RhPdSc2 (space group P4/mmm) was studied in WC, where its theoretical band gap equals 0.0 eV.